First-principles data

HSE06 run on α-quartz SiO2, pair made of C substituting for O and P substituting for Si (CO–PSi), charge +1, spin 1, about C1 symmetry, nucleus: O with 1 P at 1.53 Å and 1 Si at 1.68 Å, 2.65 Å from the atom with the most spin finished: isotropic ¹⁷O hyperfine constant A_iso = -2.13 MHz, anisotropic ¹⁷O hyperfine coupling constant b (A∥ = a + 2b) = -2.58 MHz, ¹⁷O quadrupole coupling constant = -7.10 MHz, η = 0.19, net unpaired spin inside the atomic Voronoi polyhedron = 0.035 electrons, s-orbital spin population in the atom's PAW sphere = 0.001 electrons